formula & case & functional & remark & result \\
\hline
amorphous indium zinc oxide with an atomic In:Zn ratio of 1:1 & Zn atom (bonded to 4 O; 2.95 Å from the defect) at an O vacancy holding two H (charge 0; as two H on metals; the missing O was bonded to 3 In and 1 Zn; nearest metals Zn at 1.9 Å, In at 2.1 Å, In at 2.2 Å, In at 2.7 Å and Zn at 3.2 Å) & r2SCAN & not checked against measurements; a learned potential made the glass; with the core hole its sign may differ & initial-state Zn 1s core-level shift (CLS) from the mean Zn binding energy in the defect-free film -0.33 eV; initial-state ΔBE(Zn 1s) vs. the same atom without the defect -0.07 eV \\
In-Ga-Zn oxide (amorphous, 2:2:1 metal atomic ratio) & Zn atom (bonded to 5 O; 2.63 Å from the defect) at interstitial H (charge +1; as a hydroxyl; nearest metals Zn at 2.5 Å, Zn at 2.6 Å, Ga at 2.7 Å, In at 2.7 Å and In at 2.9 Å) & r2SCAN & not checked against measurements; a learned potential made the glass; without the cell's charged background, about 0.2 eV higher per unit of positive charge; with the core hole its sign may differ & initial-state Zn 1s core-level shift (CLS) from the mean Zn binding energy in the defect-free film 0.30 eV; initial-state ΔBE(Zn 1s) vs. the same atom without the defect 0.31 eV \\
amorphous gallium zinc oxide with an atomic Ga:Zn ratio of 1:2 & Zn atom (bonded to 4 O; 2.78 Å from the defect) at an O vacancy (charge +2; the missing O was bonded to 2 Ga and 2 Zn; nearest metals Ga at 2.1 Å, Zn at 2.4 Å, Zn at 2.8 Å, Ga at 3.0 Å and Zn at 3.4 Å) & r2SCAN & not checked against measurements; a learned potential made the glass; includes a lasting rearrangement of the glass; without the cell's charged background, about 0.2 eV higher per unit of positive charge; with the core hole its sign may differ & initial-state Zn 1s core-level shift (CLS) from the mean Zn binding energy in the defect-free film 0.11 eV; initial-state ΔBE(Zn 1s) vs. the same atom without the defect -0.03 eV \\
In-Ga-Zn oxide (amorphous, 1:2:1 metal atomic ratio) & Zn atom (bonded to 4 O; 3.78 Å from the defect) at an O vacancy holding two H (charge 0; as two H on metals; the missing O was bonded to 1 In, 2 Ga and 1 Zn; nearest metals Zn at 1.9 Å, Ga at 2.0 Å, In at 2.2 Å, Ga at 3.0 Å and Ga at 3.2 Å) & r2SCAN & not checked against measurements; a learned potential made the glass; includes a lasting rearrangement of the glass; with the core hole its sign may differ & initial-state Zn 1s core-level shift (CLS) from the mean Zn binding energy in the defect-free film -0.09 eV; initial-state ΔBE(Zn 1s) vs. the same atom without the defect -0.10 eV \\
amorphous InGaZnO4 with a low mass density of 5.24 g cm⁻³ & Zn atom (bonded to 4 O; 3.20 Å from the defect) at an O vacancy holding one H (charge +1; as H on metal; the missing O was bonded to 1 In, 1 Ga and 1 Zn; nearest metals Zn at 1.8 Å, In at 2.0 Å, Ga at 2.8 Å, Zn at 3.0 Å and Zn at 3.3 Å) & r2SCAN & not checked against measurements; a learned potential made the glass; the structure isn't a minimum in HSE06; without the cell's charged background, about 0.2 eV higher per unit of positive charge; with the core hole its sign may differ & initial-state Zn 1s core-level shift (CLS) from the mean Zn binding energy in the defect-free film -0.14 eV; initial-state ΔBE(Zn 1s) vs. the same atom without the defect 0.02 eV \\
amorphous indium zinc oxide with an atomic In:Zn ratio of 2:1 & Zn atom (bonded to 4 O; 3.04 Å from the defect) at interstitial H (charge -1; as H on metal; nearest metals Zn at 1.7 Å, In at 1.8 Å, Zn at 3.0 Å, In at 3.2 Å and In at 3.3 Å) & r2SCAN & not checked against measurements; a learned potential made the glass; usually not the lowest form at this charge; without the cell's charged background, about 0.2 eV higher per unit of positive charge; with the core hole its sign may differ & initial-state Zn 1s core-level shift (CLS) from the mean Zn binding energy in the defect-free film 0.01 eV; initial-state ΔBE(Zn 1s) vs. the same atom without the defect 0.17 eV \\
amorphous gallium zinc oxide with an atomic Ga:Zn ratio of 1:5 & Zn atom (neighbours O at 1.92, 1.96, 1.97 and 1.99 Å; nearest metal Zn at 2.90 Å), defect-free, melt-quenched sample 1 & r2SCAN & not checked against measurements; a learned potential made the glass & initial-state Zn 1s core-level shift (CLS) from the mean Zn binding energy in the defect-free film -0.24 eV \\
In-Ga-Zn oxide (amorphous, 1:1:4 metal atomic ratio) & Zn atom (bonded to 5 O; 3.77 Å from the defect) at an O vacancy holding one H (charge -1; as H on metal; the missing O was bonded to 1 Ga and 2 Zn; nearest metals Zn at 1.6 Å, Zn at 1.7 Å, Zn at 2.1 Å, Zn at 2.2 Å and Zn at 3.3 Å) & r2SCAN & not checked against measurements; a learned potential made the glass; it may ionize in a larger cell; metals trap two of the electrons, and in HSE06 such forms are almost never as stable as charge +1; includes a lasting rearrangement of the glass; without the cell's charged background, about 0.2 eV higher per unit of positive charge; with the core hole its sign may differ & initial-state Zn 1s core-level shift (CLS) from the mean Zn binding energy in the defect-free film -0.28 eV; initial-state ΔBE(Zn 1s) vs. the same atom without the defect 0.01 eV \\